PBEsol on HSE06 geometries run on IGZO (InGaZnO4) (P2/m), Os on the Ga site, Ga and Zn ordered in rows, charge +3, spin 1, about Cs symmetry, nucleus: Ga with 4 O at 1.83 to 1.93 Å, 3.28 Å from the atom with the most spin (remark: the isotropic part lacks core polarization) finished: isotropic hf interaction constant a of ⁶⁹Ga = 29.4 MHz, b(⁶⁹Ga) (axial hf term, A∥ = a + 2b) = 1.70 MHz
PBEsol on HSE06 geometries run on wurtzite AlN (P63mc), P on N's site, charge +3, spin 1/2, about C1 symmetry (remark: a lower, rearranged state exists) finished: spin population summed over all Al atoms = 0.15 electrons, spin population summed over all N atoms = 0.39 electrons, spin population summed over all P atoms = 0.46 electrons
r2SCAN+rVV10 run on O(2×1)/Mo(110) with threefold-hollow adsorption at θ_O = 0.5, Hf atom (bonded to 4 N, and to 2 O of the surface) of intact adsorbed Hf(NMe2)4, θ = 0.89 nm⁻² (remark: partly dissociated, with a bond stretched by over 18%; at best metastable, as a reacted form is lower) finished: distance from Hf to its nearest bonded N neighbour = 2.05 Å, Hf-N bond length (max) = 2.45 Å, shortest Hf–O bond length to the surface = 2.18 Å, maximum Hf–O bond distance to the substrate = 2.24 Å, perpendicular height above the outermost heavy atom of the adsorbate-free substrate = 1.8 Å
rev-vdW-DF2 on r2SCAN+rVV10 geometries run on one HF molecule on free-standing graphene with a ten-atom hole (two fused rings) whose 8 rim atoms each carry one H (remark: r2SCAN+rVV10 missed its lab check on the few such cases measured; partly strain, at r2SCAN+rVV10's lattice constant) finished: permeation barrier from the physisorbed state = 0.247 eV
transition-state theory on optB88-vdW//r2SCAN+rVV10 run on bare C54-phase TiSi2(001), reaction [C6H6N]* + Hf(NMe2)4 → NMe2* + [C6H6N]Hf(NMe2)3 (Hf(NMe2)4 = tetrakis(dimethylamido)hafnium) at a full inhibitor layer of aniline (bound by aniline → C6H6N* + H*; 4.5 per nm²), 1.57 nm² periodic slab, gas held at 10 Pa (remark: not checked against measurements; a surface atom is drawn up, over an unknown barrier; an inhibitor lifts off the surface, over an unknown barrier; from a constrained structure, not a true saddle; the final products' energy is unknown; the slab has a lower form; with estimated vibrations) finished: log10 of the net rate per site in s⁻¹ at 150 °C, ignoring competing reactions = -49.5, log10 of the net rate per site in s⁻¹ at 250 °C, ignoring competing reactions = -41.4, log10 of the net rate per site in s⁻¹ at 350 °C, ignoring competing reactions = -35.9
optB88-vdW//rev-vdW-DF2 run on the reaction CHCHCHCHCH* → CHCHCHCCH* + H* on Ni/Si-terminated NiSi(010) (axes b < a < c) (remark: the same calculation in rev-vdW-DF2 missed its lab check; the surface itself rearranges) finished: activation energy from the adsorbed reactant = 1.28 eV
HSE06 on r2SCAN+rVV10 geometries run on ferroelectric orthorhombic (Pca2_1) HfO2 with 3.12% uncompensated oxygen vacancies (per O site), σ = 0, Hf32O62 cell, lowest unconstrained +P → −P path found for 32 f.u. (remark: not checked against measurements; may be too low; a path that begins at a vacancy wasn't tried) finished: polarisation switching barrier = 70.6 meV per formula unit
PBEsol ΔSCF on r2SCAN+rVV10 geometries run on (0001) face of alpha-phase Al2O3, fluorinated to 15.3 bridging F per nm², surface Al atom (bonded to 2 F and 3 O, and to O of the adsorbate; 0.8 Å below the adsorbate-free surface's top heavy atom; one of 2 alike) beside reacted atomic O (turned into FO (with F from the slab, on Al)), θ = 0.73 nm⁻² (remark: its lab check passed, but had no case like this; its calibration, in a metal, may not carry over; other products may be lower) finished: BE(Al 2p3/2) relative to E_vac of the surface prior to adsorption (single-line experimental calibration) = 81.19 eV
r2SCAN+rVV10//rev-vdW-DF2 run on AlI3 adsorbed on Al-terminated θ-CuAl2(001) precovered with 3.8 (Cp) per nm², A = 1.83 nm² (remark: the same calculation in rev-vdW-DF2 missed its lab check on clean surfaces; the surface itself rearranges; the search may have missed a lower arrangement of the layer) finished: surface binding energy of the adsorbate, Eb (negative if bound) = -1.56 eV
r2SCAN with semicore states run on a-In–Ga–Zn–O with cation ratio In:Ga:Zn = 1:4:1, O atom (bonded to 3 Ga at 1.89 to 1.93 Å), no defects, quench #1 (remark: such values missed their lab check; a learned potential made the glass) finished: ¹⁷O quadrupole coupling C_Q (eQV_zz/h) = 6.57 MHz
ωB97M-V//r2SCAN+rVV10 run on atomic S on H/Si(111) with a single H bonded to each top Si atom, θ = 0.87 nm⁻² (remark: not checked against measurements; at best metastable, as a reacted form is lower in r2SCAN+rVV10; a bond of the surface opens) finished: adsorption energy, negative when adsorption is favourable = -3.03 eV
r2SCAN meta-GGA run on amorphous In-Ga oxide (In:Ga = 3:1), O atom (bonded to 3 Ga; 3.58 Å from the defect) at interstitial H (charge -1; as a hydroxyl; nearest metals In at 2.7 Å, In at 2.7 Å, In at 2.7 Å, Ga at 2.8 Å and In at 3.2 Å) (remark: such values missed their lab check; a learned potential made the glass; metals trap two of the electrons, and in HSE06 such forms are almost never as stable as charge +1; includes a lasting rearrangement of the glass) finished: ¹⁷O quadrupole coupling C_Q (eQV_zz/h) = 6.89 MHz, quadrupole asymmetry parameter η = 0.17